Simulation summary

monoclinic Mo2VReS8 in Cm, monoclinic, Sb_S (site 6 of 8), sublattice concentration 1/16; PET-OMat-S (machine-learned potential) (remark: doubtful: it includes the strain energy of another functional's geometry); substitution energy 0.70 eV
hexagonal CuCNS in P6_3mc, hexagonal, I_S, sublattice concentration 1/8; BLYP (remark: doubtful: it includes the strain energy of another functional's geometry); substitution energy 2.13 eV
monoclinic Ti5V3C2N2 in Cm, monoclinic, Si_C (next to 3 Ti and 3 V), sublattice concentration 1/4; r2SCAN+D3(BJ); substitution energy 3.20 eV
tetragonal Sr2Pt3AuSi4 in P-4m2, tetragonal, Ga_Au, sublattice concentration 1/4; r2SCAN+rVV10; substitution energy -0.01 eV